Calculated properties

According to DFT-r2SCAN, an O atom (bonded to 2 In, 1 Ga and 1 Zn; 2.87 Å from the defect) at an O vacancy (charge 0; the missing O was bonded to 1 In and 2 Ga; nearest metals Ga at 1.6 Å, In at 1.7 Å, Ga at 2.4 Å, Zn at 2.6 Å and In at 3.4 Å) in amorphous In-Ga-Zn oxide (In:Ga:Zn = 3:1:1) (remark: such values missed their lab check; a learned potential made the glass) has a C_Q(¹⁷O) of 3.14 MHz and an asymmetry ηQ of the quadrupole coupling tensor of 0.73. According to LAK on r²SCAN geometries, an O atom (bonded to 2 In, 1 Ga and 1 Zn; 3.68 Å from the defect) at interstitial H (charge -1; as H on metal; nearest metals Zn at 1.7 Å, Ga at 1.9 Å, In at 3.0 Å, In at 3.3 Å and Zn at 3.4 Å) in amorphous-phase InGaZnO4 (remark: such values missed their lab check; a learned potential made the glass; usually not the lowest form at this charge) has a C_Q(¹⁷O) of 3.06 MHz.